Computed values

Task: estimate the strained cells' stresses (r²SCAN) result for Mg2CdZn2Se5 (C2, #5) (temperature: 900, bands: hse06, carriers: electrons, doping: 19).
Answer: longitudinal modulus, as AMSET was given it 83 GPa

Task: estimate the r²SCAN result for Ni3PdSi4 (P21/m, #11).
Answer: spin polarisation of the current, negative for the minority spin 0.00 %, lowest plasma frequency of any direction 4.37 eV, highest plasma frequency of any direction 5.43 eV, resistivity times mean free path 13.7 10⁻¹⁶ Ω m², resistivity times mean free path, along the best axis 11.0 10⁻¹⁶ Ω m² and resistivity times mean free path, along the worst axis 18.1 10⁻¹⁶ Ω m²

Task: estimate the OFR2 result for YbHg2 (P6/mmm, #191).
Answer: formation energy -0.50 eV per atom

Q: What does r²SCAN give for Ca4Rh3 (C2/c, #15)?
A: The bulk modulus is 46 GPa.

Q: What does r²SCAN+rVV10 give for In2TeSe4 (I4/m, #87)?
A: The lattice thermal conductivity in its best direction at 300 K by the Boltzmann equation in r2SCAN is 3.85 W/(m K).

Q: What does phonons at Γ and the response to a field (r²SCAN+rVV10) give for Ga3AlSe4 (P63mc, #186)?
A: The static permittivity, as AMSET was given it is 8.6 and the polar phonon's effective energy is 33 meV.

Task: estimate the HSE result for CaLaMnSbO6 (Pc, #7).
Answer: computed least direct gap 3.17 eV

Q: What does HSE06, on the structure from r²SCAN+rVV10, of the electrons alone, at long wavelengths give for LuMoO4 (P-1, #2)?
A: The refractive index in HSE06 is 2.240 and the birefringence in HSE06 is 0.455.

Task: estimate the r²SCAN result for the Tl2PbO4 (001) surface (Pnma, #62).
Answer: ionization energy 5.58 eV

Q: What does r²SCAN give for Ti2SnN (P63/mmc)?
A: The bulk modulus is 141 GPa.

Task: estimate the r²SCAN result for MgPo (F-43m).
Answer: computed least direct gap 1.73 eV

Task: estimate the a hydrogen-like model (on r²SCAN's band mass) result for N_C in rhombohedral Al4C3 (remark: a hydrogen-like estimate).
Answer: defect's donor level by DD-RSH-CAM, below the conduction-band bottom 0.02 eV and defect's deepest level by DD-RSH-CAM, from the nearer band edge 0.02 eV

Q: What does r²SCAN give for AgZn2InSe4 (I-42m, #121)?
A: The computed band gap is 0.96 eV.

Task: estimate the strained cells' stresses (r²SCAN+rVV10) result for ZnAlPSe (Pca21, #29) (temperature: 900, bands: hse06, carriers: holes, doping: 19).
Answer: longitudinal modulus, as AMSET was given it 129 GPa

Q: What does r²SCAN+rVV10 give for the Cu5Si2 (131) surface (Cmcm, #63)?
A: The work function is 4.61 eV.

Task: estimate the r²SCAN0 result for K3Ca2SbO6 (C2/m).
Answer: computed band gap 5.76 eV

Task: estimate the r²SCAN+rVV10 result for Sr4Se3S (R-3m).
Answer: density 4.35 g/cm³, energy above competing phases 4 meV/atom and cohesive energy 4.78 eV/atom

Task: estimate the r²SCAN result for TlInS2-III.
Answer: magnetic moment 0.00 μB per atom

Q: What does r²SCAN, from the optical spectrum give for Bi12WO20 (I23, #197)?
A: The plasma energy of the free electrons is 1.54 eV.

Task: estimate the r²SCAN+rVV10 result for CaZn2F6 (P-31m).
Answer: density 4.11 g/cm³, energy above competing phases 24 meV/atom and cohesive energy 4.36 eV/atom

Q: What does r²SCAN, harmonic give for YInS3 (P212121, #19) (element: In)?
A: The lowest optical phonon at Γ (negative if imaginary) by r2SCAN is 53 cm⁻¹, the highest phonon at Γ without the LO shift by r2SCAN is 329 cm⁻¹, the lowest phonon among the waves that double the cell (negative if imaginary) by r2SCAN is 39 cm⁻¹, the most imaginary phonon (negative, or 0 if there is none) by r2SCAN is 0 cm⁻¹, the top of the phonon spectrum by r2SCAN is 353 cm⁻¹ and the mean phonon frequency by r2SCAN is 186 cm⁻¹.

Task: estimate the r²SCAN result for SnV4O12 (C2, #5).
Answer: static dielectric constant 8.3

Task: estimate the r²SCAN result for σ-Nb2Al.
Answer: phonon-limited resistivity at 300 K along the best direction in r2SCAN, with any correction for spin-orbit coupling 118.95 μΩ cm

Task: estimate the r²SCAN result for Ba2Zr7O16 (R-3).
Answer: density 5.89 g/cm³, energy above competing phases 34 meV/atom and cohesive energy 7.22 eV/atom

Task: estimate the r²SCAN result for Cu3Ga (P63/mmc, #194).
Answer: density 8.92 g/cm³, energy above competing phases -4 meV/atom, cohesive energy 3.73 eV/atom and states at Fermi level 0.30 per eV per atom

Q: What does r²SCAN give for Ca2VO4 (I4/mmm, #139)?
A: The formation energy is -3.07 eV per atom.

Q: What does the Boltzmann equation for a metal (r²SCAN, scaled by Ziman's formula, with PBEsol's spin-orbit correction) give for Na4HgIn3 (P-4m2, #115)?
A: The phonon-limited resistivity at 77 K by Ziman's formula in r2SCAN, with any correction for spin-orbit coupling is 6.34 μΩ cm.

Task: estimate the r²SCAN result for Na4TeO5 (P-1).
Answer: formation energy -1.70 eV per atom

Task: estimate the r²SCAN+rVV10 result for the hexagonal antiperovskite Ba3SbN (10-10) surface.
Answer: surface energy 0.56 J/m²

Task: estimate the r²SCAN+rVV10 result for RbScMo2O8 (P-3m1, #164).
Answer: volume 17.9 Å³ per atom

Q: What does r²SCAN give for GaAlN2 (P3m1)?
A: The lattice thermal conductivity in r2SCAN at 300 K in the best direction is 212.93 W/(m K).

Q: What does Meep, on r²SCAN+rVV10 give for HfSe (P-6m2, #187)?
A: The wire-grid extinction ratio at 365 nm is 27.8 dB and the wire-grid transmittance at 365 nm is 65 %.